Simulation summary

Compound & Space group & Case & Method & Remark & Result \\
\hline
Sc$_{4}$AgZn & P4/mmm, No. 123 & substitutional cadmium impurity at the zinc site ($\mathrm{Cd_{Zn}}$), substituted fraction x = 1/4 & GAM & - & substitution energy 0.32 eV \\
NiRh$_{2}$O$_{4}$ & I4$_{1}$/amd, No. 141 & substitutional arsenic impurity at the oxygen site ($\mathrm{As_{O}}$), substituted fraction x = 1/16 & DFT-PBEsol & - & unit cell dimension a 6.036 Å; c-axis lattice parameter 8.533 Å; average nearest-neighbor distance at the 4-coordinate dopant site 2.273 Å; volumetric strain based on volume per atom 4.089 % \\
Sr$_{2}$Ca$_{2}$Bi$_{2}$S & I4/mmm, No. 139 & - & PET-MAD-S 1.6 (machine-learned potential) & - & lowest optical-branch frequency at the BZ center (negative for an imaginary mode) 51.75 cm^-1 \\
KInO$_{2}$ & R$\bar{3}$m, No. 166 & neutral interstitial lithium ($\mathrm{Li_{i}}$), 28-site supercell, all Δμ = 0 relative to the elemental phases & DFT-HSE06 & doubtful: it includes the strain energy of another functional's geometry & energy of formation 1.69 eV \\
ZrTi$_{2}$Pd$_{4}$Sb$_{4}$ & I$\bar{4}$2m, No. 121 & - & DFT-r2SCAN & - & hole effective mass (harmonic mean over directions) 0.678 m_e; E$_{mix}$ (ref. Zr$_{3}$Pd$_{4}$Sb$_{4}$ and Ti$_{3}$Pd$_{4}$Sb$_{4}$, both I$\bar{4}$2m) 8.716 meV/atom \\
LiBH$_{4}$ phase III & - & - & DFT-PBEsol & - & unit cell dimension a 6.181 Å; b-axis lattice constant 5.612 Å; c-axis lattice parameter 5.564 Å \\
K2Ge2F4ICl & Pm & - & DFT (LDA) & doubtful: it includes the strain energy of another functional's geometry & ΔH$_{f}$ -2.13 eV atom⁻¹ \\
BaCaZn & C2/m, No. 12 & (010)-oriented surface, slab thickness = 4.4 Å & DFT (LDA) & doubtful: it includes the strain energy of another functional's geometry & specific surface energy 0.82 J/m^2 \\
Ba$_{5}$Co$_{5}$O$_{14}$ & P$\bar{3}$m1, No. 164 & substitutional fluorine impurity at the oxygen site ($\mathrm{F_{O}}$) (site 1 of 3), substituted fraction x = 1/14 & DFT-r2SCAN & - & total spin magnetic moment of the cell 10 μ_B; largest on-site spin moment 2.909 μ_B \\
Tl$_{2}$Cu$_{2}$HfSe$_{4}$ & C2/m, No. 12 & (010)-oriented surface, slab thickness = 5.8 Å & r²SCAN+rVV10+SOC & doubtful: it includes the strain energy of another functional's geometry & specific surface energy 0.60 J/m^2 \\
Mg$_{3}$SSe$_{2}$ & Immm, No. 71 & (010)-oriented surface, slab thickness = 10.7 Å & DFT-HSE06 & - & specific surface energy 0.36 J/m^2 \\
ordered Rb$_{0.5}$K$_{0.5}$IO$_{3}$ & Pm, No. 6 & neutral interstitial hydrogen ($\mathrm{H_{i}}$), 30-atom simulation cell & r²SCAN+D3(BJ)-ATM & - & total spin magnetic moment of the cell 1 μ_B; largest on-site spin moment 0.762 μ_B \\
NaCl-type AmP & - & (001)-oriented surface, slab thickness = 8.4 Å & PBEsol+SOC & - & specific surface energy 0.98 J/m^2 \\
PbBi$_{2}$S$_{4}$ & R$\bar{3}$m, No. 166 & two-dimensional structure, 2-layer & HISS+SOC & - & electron affinity (EA) 5.82 eV \\
HfTaB$_{4}$ & P6/mmm, No. 191 & substitutional zirconium impurity at the hafnium site ($\mathrm{Zr_{Hf}}$), substituted fraction x = 1/4 & BEEF-vdW & doubtful & near-Fermi-level density of states (DOS, window half-width ≈ 0.4 eV) 0.246 states/eV per atom \\
MnGa6 & Cmcm & neutral Ga vacancy (site 2 of 3), 28-atom cell & DFT-PBEsol & - & near-Fermi-level density of states (DOS, window half-width ≈ 0.4 eV) 0.455 states/eV per atom; spin polarization near E$_{F}$ -1.04 %; total spin magnetic moment of the cell 0.236 μ_B; largest on-site spin moment 1.156 μ_B \\